First-principles data

| Compound | Symmetry | Case | Method | Remark | Result |
|---|---|---|---|---|---|
| sinoite (disilicon dinitride oxide) | - | iron at the silicon position, total magnetic moment 3 μB for q = +1 and 4 μB for q = 0 | DD-r2SCAN | the spin is unsure; such values missed their lab check | PL FWHM (0 K, electron capture, initial charge +1) 0.67 eV |
| monoclinic zirconium dioxide | - | antimony at the zirconium position, total magnetic moment 1 μB for q = 0 and 0 μB for q = -1 | HISS | one charge is never the lowest (negative U); the host also self-traps holes; such values missed their lab check | emission linewidth at 0 K for hole capture by the -1 charge state 0.55 eV |
| alpha-aluminum oxide | R-3c | vacant oxygen site paired with carbon at the oxygen position, total spin moment of 1 μB in the +1 charge state and 0 μB in the 0 charge state, with a metastable structure in the +1 charge state | HSE06 | such values missed their lab check | PL FWHM (0 K, electron capture, initial charge +1) 0.70 eV; emission linewidth at 0 K for hole capture by the 0 charge state 0.72 eV |
| GaP (gallium phosphide) | - | vacant phosphorus site, total magnetic moment 0 μB for q = +3 and 1 μB for q = +2 | r2SCAN | one charge is never the lowest (negative U); one charge would lose its carrier to a band; such values missed their lab check | PL FWHM (0 K, electron capture, initial charge +3) 0.15 eV |
| GaAs (gallium arsenide) | - | tungsten at the gallium position, total magnetic moment 2 μB for q = +1 and 1 μB for q = 0 | HSE06 | the spin is unsure; such values missed their lab check | PL FWHM (0 K, electron capture, initial charge +1) 0.10 eV; emission linewidth at 0 K for hole capture by the 0 charge state 0.09 eV |
| wurtzite AlN | P63mc | Si on Al's site next to a vacancy of Al, net spin 2 μB at charge 0 and 1 μB at charge -1 | HISS | such values missed their lab check | PL FWHM (0 K, electron capture, initial charge 0) 0.60 eV; emission linewidth at 0 K for hole capture by the -1 charge state 0.58 eV |
| anatase titanium dioxide | I4₁/amd | nickel at the titanium position, total magnetic moment 1 μB for q = -1 and 2 μB for q = -2 | HISS | a lower electronic state was found; such values missed their lab check | PL FWHM (0 K, electron capture, initial charge -1) 0.67 eV |
| beta-Si3N4 | P63/m | O on N's site next to a vacancy of N, on the N site with 3 Si neighbours at a mean 1.73 Å and the N site with 3 Si neighbours at a mean 1.74 Å, net spin 0 μB at charge +2 and 1 μB at charge +1, in a metastable form at charge +2 | DD-r2SCAN | one charge is never the lowest (negative U); the pair isn't bound at some charges; such values missed their lab check | PL FWHM (0 K, electron capture, initial charge +2) 0.57 eV; emission linewidth at 0 K for hole capture by the +1 charge state 0.53 eV |
| m-hafnia | - | niobium at the hafnium position paired with indium at the hafnium position, total magnetic moment 0 μB for q = 0 and 1 μB for q = -1 | HSE06 | the host also self-traps holes; such values missed their lab check | emission linewidth at 0 K for hole capture by the -1 charge state 0.56 eV |
| GaN (gallium nitride) | - | vacant nitrogen site paired with iron at the gallium position, total magnetic moment 4 μB for q = +2 and 5 μB for q = +1 | HSE06 | such values missed their lab check | PL FWHM (0 K, electron capture, initial charge +2) 0.39 eV |
| BN | F-43m | interstitial H, net spin 0 μB at charge +1 and 1 μB at charge 0 | HISS | such values missed their lab check | PL FWHM (0 K, electron capture, initial charge +1) 0.69 eV; emission linewidth at 0 K for hole capture by the 0 charge state 0.67 eV |
| ZnO (zinc oxide) | - | arsenic at the oxygen position, total magnetic moment 1 μB for q = 0 and 0 μB for q = -1 | HSE06 | such values missed their lab check | emission linewidth at 0 K for hole capture by the -1 charge state 0.36 eV |
| ordered Hf₀.₅Zr₀.₅O₂ | Pc | gold at the hafnium position, total magnetic moment 0 μB for q = -1 and 1 μB for q = -2 | r2SCAN | the host also self-traps holes; such values missed their lab check | emission linewidth at 0 K for hole capture by the -2 charge state 0.54 eV |
| monoclinic gallium(III) oxide | - | vacant oxygen site paired with carbon at the oxygen position, at O sites with 3 Ga neighbors (average 1.91 Å) and 4 Ga neighbors (average 2.01 Å), spin moment 1 μB in the -1 charge state and 0 μB in the -2 charge state, with the -2 charge state in a metastable structure | r2SCAN | one charge is never the lowest (negative U); the host also self-traps holes; such values missed their lab check | emission linewidth at 0 K for hole capture by the -2 charge state 0.46 eV |
| bixbyite indium(III) oxide | - | rhodium at the indium position, on In bonded to 6 O at 2.18 Å on average, magnetization 1 μB per cell at charge +1 and 0 μB per cell at charge 0 | HSE06 | the host also self-traps holes; such values missed their lab check | emission linewidth at 0 K for hole capture by the 0 charge state 0.42 eV |
| C | Fd-3m | B on C's site next to a vacancy of C, net spin 0 μB at charge +1 and 1 μB at charge 0 | DD-r2SCAN | such values missed their lab check | PL FWHM (0 K, electron capture, initial charge +1) 0.24 eV; emission linewidth at 0 K for hole capture by the 0 charge state 0.24 eV |
| 3C-silicon carbide | - | molybdenum at the silicon position, total magnetic moment 0 μB for q = +2 and 1 μB for q = +1 | HISS | such values missed their lab check | PL FWHM (0 K, electron capture, initial charge +2) 0.43 eV |
| MgO (magnesium oxide) | - | titanium at the magnesium position, total magnetic moment 0 μB for q = +2 and 1 μB for q = +1 | HISS | such values missed their lab check | emission linewidth at 0 K for hole capture by the +1 charge state 0.77 eV |
| ZnTe (zinc telluride) | - | tin at the zinc position, total magnetic moment 0 μB for q = +2 and 1 μB for q = +1 | DD-r2SCAN | such values missed their lab check | PL FWHM (0 K, electron capture, initial charge +2) 0.18 eV; emission linewidth at 0 K for hole capture by the +1 charge state 0.16 eV |
| hexagonal lanthana | P-3m1 | copper at the lanthanum position, total magnetic moment 0 μB for q = 0 and 1 μB for q = -1 | HSE06 | it has rearranged away from the named sites; such values missed their lab check | PL FWHM (0 K, electron capture, initial charge 0) 0.56 eV |
| cubic yttria | Ia-3 | vacant yttrium site, on Y bonded to 6 O at 2.28 Å on average, magnetization 1 μB per cell at charge 0 and 0 μB per cell at charge -1 | DD-r2SCAN | one charge is never the lowest (negative U); such values missed their lab check | PL FWHM (0 K, electron capture, initial charge 0) 0.63 eV |
| Si (silicon) | - | carbon in an interstitial position paired with substitutional platinum, total spin moment of 1 μB in the +1 charge state and 0 μB in the 0 charge state, with a metastable structure in the +1 charge state | DD-r2SCAN | the same atoms are lower as another defect; the spin is unsure; such values missed their lab check | PL FWHM (0 K, electron capture, initial charge +1) 0.10 eV |
| AlAs (aluminum arsenide) | - | vacant aluminum site, total spin moment of 2 μB in the +1 charge state and 3 μB in the 0 charge state, with a metastable structure in the +1 charge state | HISS | the same atoms are lower as another defect; may be a broken-symmetry spin state; the spin is unsure; such values missed their lab check | PL FWHM (0 K, electron capture, initial charge +1) 0.15 eV |
| zinc-blende SiGe | F-43m | P on Si's site next to a vacancy of Si, an ordered alloy, net spin 0 μB at charge +1 and 1 μB at charge 0 | HSE06 | the same atoms are lower as another defect; the spin is unsure; such values missed their lab check | PL FWHM (0 K, electron capture, initial charge +1) 0.09 eV |
| CuAu-I ordered InGaAs2 | P-4m2 | Pd on Ga's site, net spin 0 μB at charge +1 and 1 μB at charge 0 | DD-r2SCAN | such values missed their lab check | PL FWHM (0 K, electron capture, initial charge +1) 0.08 eV |
| zinc-blende boron arsenide | - | manganese at the boron position, total magnetic moment 4 μB for q = 0 and 5 μB for q = -1 | HSE06 | such values missed their lab check | PL FWHM (0 K, electron capture, initial charge 0) 0.11 eV; emission linewidth at 0 K for hole capture by the -1 charge state 0.10 eV |